{"compound": "ZrSi2", "space_group": "Cmcm", "system": "randomly placed C atoms on Si sites, 5.9 per 100 lattice sites, or 9% of the Si sites", "method": "DFT-PBEsol", "typical C–C NN distance [Å]": 3.87, "typical shortest C–Zr distance for each C atom [Å]": 2.46, "typical shortest C–Si distance for each C atom [Å]": 2.02, "typical Zr–Zr NN distance [Å]": 3.50, "typical shortest Zr–Si distance for each Zr atom [Å]": 2.66, "typical Si–Si NN distance [Å]": 2.44}